Computed values

DFT-PBEsol gives a neutral Ti-on-Ni antisite in Ti2WNi (Fm-3m) (32-atom cell, from the pure elements) an E$_f$ of 0.8 eV.